DFT results

crystal & symmetry & system & method & result \\
\hline
CaTe$_3$ & Aea2 & - & MACE-MPA-0 (machine-learned potential) & lowest optical phonon frequency at Γ (imaginary shown as negative) -49.50 cm-1 \\
Mg$_2$Sn$_2$P$_3$As & C2 & +2.25% (001) biaxial strain & PBEsol & lowest optical phonon frequency at Γ (imaginary shown as negative) 74.60 cm-1 \\
TiTaNb & P3m1 & - & PET-OMat-S (machine-learned potential) & lowest optical phonon frequency at Γ (imaginary shown as negative) 104.7 cm-1 \\
AlCdPt2In2 & P-4m2 & on the lattice of MgCdPt2In2 & PBEsol & lowest optical phonon frequency at Γ (imaginary shown as negative) 67.03 cm-1 \\
CdScS$_2$ & R-3m & at the lattice parameters of MgScS$_2$ & LDA & lowest optical phonon frequency at Γ (imaginary shown as negative) 125.8 cm-1 \\
In$_3$AlP$_3$Sb & Cm & - & PET-OMat-S+D3(BJ) (machine-learned potential) & lowest optical phonon frequency at Γ (imaginary shown as negative) 29.21 cm-1 \\
TiIrRhIn & I-4m2 & - & optB88-vdW & lowest optical phonon frequency at Γ (imaginary shown as negative) 128.7 cm-1 \\
AlGeP & P3m1 & - & PET-OMat-S (machine-learned potential) & lowest optical phonon frequency at Γ (imaginary shown as negative) 71.11 cm-1 \\
Sr$_2$AgAuO$_4$ & C2/m & - & r2SCAN & lowest optical phonon frequency at Γ (imaginary shown as negative) 66.20 cm-1; average electronic part of the relative permittivity 5.697; polarization-averaged long-wavelength refractive index 2.387 \\
In$_4$AlPAs$_4$ & Imm2 & uniaxial ε_[100] = +3%, ε$_⊥$ = 0 & r2SCAN & lowest optical phonon frequency at Γ (imaginary shown as negative) 47.80 cm-1 \\
Sc2CS & R3m & +1% biaxial strain in the (0001) plane & PBEsol & lowest optical phonon frequency at Γ (imaginary shown as negative) 209.1 cm-1 \\
Li$_3$Cl$_2$At & Imm2 & under biaxial strain of +2.4% in the (001) plane, other dimensions fixed & PBEsol & lowest optical phonon frequency at Γ (imaginary shown as negative) 57.25 cm-1; average electronic part of the relative permittivity 3.071; polarization-averaged long-wavelength refractive index 1.752 \\
KSnSb & R3m & - & PET-OMat-S+D3(BJ) (machine-learned potential) & lowest optical phonon frequency at Γ (imaginary shown as negative) 86.77 cm-1 \\
Li2BaI4 & C2/m & - & HSE06 & lowest optical phonon frequency at Γ (imaginary shown as negative) 23.55 cm-1 \\
CdHg4SeTe4 & R3m & +1.5% biaxial strain in the (11-20) plane & r2SCAN & lowest optical phonon frequency at Γ (imaginary shown as negative) 16.64 cm-1 \\
LaAgSSe & R-3m & - & MACE-MPA-0 (machine-learned potential) & lowest optical phonon frequency at Γ (imaginary shown as negative) 33.60 cm-1 \\